an antiparallel bilayer of HfSe2 in AbC CbA stacking, at -2% biaxial strain, sites lettered from the bottom, anions in capitals / HSE06-D3(BJ) on r2SCAN+rVV10 geometries (remark: not checked against measurements; sensitive to the layer spacing, which this method didn't relax) / ΔE vs. AbC AcB stacking 112.45 meV per unit cell
2L PtSe₂ (antiparallel, AbC CbA), -2% in-plane biaxial strain, sites labeled bottom to top, uppercase for anions and lowercase for cations / rev-vdW-DF2 (remark: not checked against measurements; sensitive to the choice of valence shells) / ΔE vs. AbC AcB stacking 109.76 meV per unit cell / vdW gap d_vdW (atomic plane to atomic plane) 3.757 Å
antiparallel bilayer of PtSe2 on HfSe2 in AbC CbA stacking, registry given bottom first, anions in caps, strained to a shared lattice constant a / optB86b-vdW (remark: not checked against measurements; sensitive to the choice of valence shells) / ΔE vs. AbC AcB stacking 88.42 meV per unit cell / vdW gap d_vdW (atomic plane to atomic plane) 3.647 Å
antiparallel bilayer of SnS2 on ZrS2 with its upper layer shifted 5/6 of the cell's long diagonal from AbC CbA stacking, sites lettered from the bottom, anions in capitals, strained to a common lattice, AbC AcB is at 1/3 / r2SCAN+rVV10 (remark: not checked against measurements) / ΔE vs. AbC AcB stacking 48.52 meV per unit cell / vdW gap d_vdW (atomic plane to atomic plane) 3.402 Å / ΔV (top vacuum − bottom vacuum) 55.1 mV
bilayer van der Waals heterostructure of HfSe₂ on ZrSe₂ in the antiparallel AbC BaC configuration, registry given bottom first, anions in caps, strained to a shared lattice constant a / DFT (LDA) (remark: not checked against measurements; rough, as the gap is nearly or fully closed) / ΔE vs. AbC AcB stacking 4.14 meV per unit cell / vdW gap d_vdW (atomic plane to atomic plane) 2.961 Å / ΔV (top vacuum − bottom vacuum) -74.5 mV / rigid-layer shear mode frequency 12.1 cm⁻¹ / interlayer breathing mode frequency in the rigid-layer approximation 31.7 cm⁻¹
an antiparallel bilayer of ZrSe2 in AbC CbA stacking, at +2% biaxial strain, sites lettered from the bottom, anions in capitals / DFT (LDA) (remark: not checked against measurements) / ΔE vs. AbC AcB stacking 56.41 meV per unit cell / vdW gap d_vdW (atomic plane to atomic plane) 3.434 Å
an antiparallel bilayer of PtS2 in AbC CbA stacking, at +4% biaxial strain, sites lettered from the bottom, anions in capitals / HSE06-D3(BJ) on r2SCAN+rVV10 geometries (remark: not checked against measurements; sensitive to the layer spacing, which this method didn't relax) / ΔE vs. AbC AcB stacking 197.90 meV per unit cell
2L SnS₂ (antiparallel, AbC CbA), -2% in-plane biaxial strain, sites labeled bottom to top, uppercase for anions and lowercase for cations / r2SCAN+rVV10 (remark: not checked against measurements) / ΔE vs. AbC AcB stacking 67.51 meV per unit cell / vdW gap d_vdW (atomic plane to atomic plane) 3.757 Å
antiparallel bilayer of PtS2 on HfS2 in AbC CbA stacking, registry given bottom first, anions in caps, strained to a shared lattice constant a / DFT (LDA) (remark: not checked against measurements) / ΔE vs. AbC AcB stacking 71.89 meV per unit cell / vdW gap d_vdW (atomic plane to atomic plane) 3.455 Å / ΔV (top vacuum − bottom vacuum) 183.8 mV
an antiparallel bilayer of SnSe2 in AbC CbA stacking, at +4% biaxial strain, sites lettered from the bottom, anions in capitals / r2SCAN+rVV10 (remark: not checked against measurements) / ΔE vs. AbC AcB stacking 111.53 meV per unit cell / vdW gap d_vdW (atomic plane to atomic plane) 3.944 Å
an antiparallel bilayer of SnSe2 on HfSe2 in AbC CbA stacking, sites lettered from the bottom, anions in capitals, strained to a common lattice / DFT (LDA) (remark: not checked against measurements) / ΔE vs. AbC AcB stacking 75.39 meV per unit cell / vdW gap d_vdW (atomic plane to atomic plane) 3.547 Å / ΔV (top vacuum − bottom vacuum) 62.8 mV
antiparallel bilayer of PtSe2 on ZrS2 midway between AbC AcB and AbC BaC stacking, registry given bottom first, anions in caps, strained to a shared lattice constant a / r2SCAN+rVV10 (remark: not checked against measurements) / ΔE vs. AbC AcB stacking 21.46 meV per unit cell / vdW gap d_vdW (atomic plane to atomic plane) 3.192 Å / ΔV (top vacuum − bottom vacuum) 12.6 mV
antiparallel (AP) bilayer HfS₂ at 50% of the sliding displacement from AbC/AcB to AbC/BaC, +2% in-plane biaxial strain, sites labeled bottom to top, uppercase for anions and lowercase for cations / HSE06-D3(BJ) on r2SCAN+rVV10 geometries (remark: not checked against measurements; sensitive to the layer spacing, which this method didn't relax) / ΔE vs. AbC AcB stacking 19.03 meV per unit cell
an antiparallel bilayer of PtSe2 on SnS2 in AbC BaC stacking, sites lettered from the bottom, anions in capitals, strained to a common lattice / r2SCAN+rVV10 (remark: not checked against measurements) / ΔE vs. AbC AcB stacking 10.51 meV per unit cell / vdW gap d_vdW (atomic plane to atomic plane) 3.099 Å / ΔV (top vacuum − bottom vacuum) -123.9 mV / rigid-layer shear mode frequency 15.4 cm⁻¹ / interlayer breathing mode frequency in the rigid-layer approximation 26.7 cm⁻¹ / bottom-to-top interlayer electron transfer Δn 2.86 ×10¹² cm⁻²
bilayer van der Waals heterostructure of SnS₂ on HfS₂ in the antiparallel AbC BaC configuration, registry given bottom first, anions in caps, strained to a shared lattice constant a / rev-vdW-DF2 (remark: not checked against measurements; sensitive to the choice of valence shells) / ΔE vs. AbC AcB stacking 11.43 meV per unit cell / vdW gap d_vdW (atomic plane to atomic plane) 3.036 Å